{"compound": "a-SiO2 (4.1 OH/nm²)", "system": "band of the antisymmetric C-H stretch of CH3 bonded to Si (4 modes per cell) at the reacting site after the step O-H* + SiMe3(OEt) → O-SiMe2(OEt)* + CH4, cell area 1.5 nm²", "method": "r2SCAN+rVV10", "remark": "such values missed their lab check in r2SCAN+rVV10; one small patch, and a learned potential made the glass; the product may have lower forms", "harmonic frequency ω of the band's lowest-frequency mode [1/cm]": 3106, "harmonic vibrational frequency of the band's highest mode [1/cm]": 3118}
{"compound": "Ru(0001) (clean)", "system": "band of the antisymmetric Pt-C stretch of CH3 bonded to Pt (2 modes per cell) at the reacting site after the step Pt(MeCp)Me3 → C9H15Pt* + H* (Pt(MeCp)Me3 dissociates at a C-H bond of the ring's methyl), cell area 1.0 nm²", "method": "r2SCAN+rVV10", "remark": "such values missed their lab check in r2SCAN+rVV10; the product may have lower forms", "harmonic frequency ω of the band's lowest-frequency mode [1/cm]": 564, "harmonic vibrational frequency of the band's highest mode [1/cm]": 569}
{"compound": "bare Ir(111)", "system": "band of the antisymmetric deformation of CH3 bonded to N (the higher in wavenumber of 2 such; 2 modes per cell) at the reacting site before the step NMe2* + H* → HNMe2 (earlier: HNMe2 dissociates at a bond to H), 1.0 nm² cell", "method": "r2SCAN+rVV10", "remark": "such values missed their lab check in r2SCAN+rVV10", "harmonic frequency ω of the band's lowest-frequency mode [1/cm]": 1445, "harmonic vibrational frequency of the band's highest mode [1/cm]": 1464}
{"compound": "HfO2(-111) (monoclinic, hydroxylated, terminal OH 2.3/nm², bridging OH 2.3/nm²)", "system": "band of the O-H stretch of OH bonded to two Hf (2 modes per cell) at the reacting site before the step O-H* + RuCp2 → O-Ru(C5H5)* + CpH, cell area 1.3 nm²", "method": "r2SCAN+rVV10", "remark": "such values missed their lab check in r2SCAN+rVV10", "harmonic frequency ω of the band's lowest-frequency mode [1/cm]": 3754, "harmonic vibrational frequency of the band's highest mode [1/cm]": 3764}